First-principles data

We ran r²SCAN+rVV10//rev-vdW-DF2 on Si(CH3)3(OC(CH3)(CHC(CH3)(O)))* dissociation to CH3* + Si(CH3)2(OC(CH3)(CHC(CH3)(O)))* on the (110) facet of molybdenum (remark: not checked against measurements) and found that its reaction energy with each species adsorbed separately is -0.82 eV.
We ran r²SCAN-D4//ωB97X-D3(BJ) on ion-pair production in the gas phase (e + Si(SiH3)Cl3 → SiH3⁺ + SiCl3⁻ + e) (remark: not checked against measurements) and found that its thermodynamic threshold energy at 0 K is 8.68 eV.
We ran RPBE on Rh–Si vacancy pair in Rh2Si (space group Pnma) (remark: the same calculation in r2SCAN missed its lab check on diffusion in compounds) and found that its E_f,eff (300 °C, stoichiometric composition) is 2.52 eV.
We ran HSE06 on r²SCAN geometries on an In atom (bonded to 6 O; 2.62 Å from the defect) at interstitial H (charge -1; as a hydroxyl; nearest metals Zn at 2.5 Å, In at 2.6 Å, Zn at 2.6 Å, Zn at 2.9 Å and Zn at 3.0 Å) in amorphous phase of In-Ga-Zn-O with 1:1:2 cation stoichiometry (remark: such values missed their lab check, which had only other elements; a learned potential made the glass; it may ionize in a larger cell; metals trap two of the electrons, and in HSE06 such forms are almost never as stable as charge +1; includes a lasting rearrangement of the glass) and found that its C_Q(¹¹⁵In) is -65 MHz.
We ran rev-vdW-DF2//r²SCAN+rVV10 on WCl5 adsorbed on a full inhibitor layer of bis(dimethylamino)dimethylsilane (bound by SiMe2(NMe2)2 + H* → SiC4H12N* + C2H7N; 2.1 per nm²) on amorphous SiO2 with 4.1 OH per nm² (1.45 nm² cell) (remark: not checked against measurements; one patch of a glass that a learned potential made; the slab has a lower form) and found that its non-dissociative adsorption energy (negative if bound) is -0.95 eV.
We ran r2SCAN on a Zn atom (bonded to 4 O; 2.45 Å from the defect) at an O vacancy (charge 0; the missing O was bonded to 1 In and 3 Zn; nearest metals In at 1.5 Å, Zn at 1.7 Å, Zn at 2.4 Å, Zn at 2.4 Å and In at 3.4 Å) in amorphous In-Zn-O with In:Zn = 1:1 (remark: not checked against measurements; a learned potential made the glass; with the core hole its sign may differ) and found that its Zn 1s XPS binding energy shift (initial-state approximation) referenced to the mean of all Zn sites in the defect-free film is 0.26 eV and its change in the atom's initial-state Zn 1s binding energy on introducing the defect is 0.51 eV.
When an O atom (bonded to 1 In and 2 Ga; 2.68 Å from the defect) at an O vacancy holding one H (charge +1; as H on metal; the missing O was bonded to 1 In, 1 Ga and 2 Zn; nearest metals Zn at 1.7 Å, Zn at 1.8 Å, Ga at 2.1 Å, In at 3.0 Å and Zn at 3.2 Å) in amorphous InGaZnO4 (cooled at 3 K/ps) is calculated with HSE06 on r²SCAN geometries (remark: such values missed their lab check; a learned potential made the glass; includes a lasting rearrangement of the glass), the ¹⁷O QCC (C_Q) is 4.14 MHz.
When the product complex of the gas-phase protolysis Al(N(CH3)2)3 + HCOOH → Al(N(CH3)2)2(HCOO) + HN(CH3)2 (singlet state) is calculated with ωB97X-D3(BJ), the H–N distance (bond formed in the reaction) is 1.02 Å and the Mayer bond index of the H-N bond that the reaction creates is 0.91.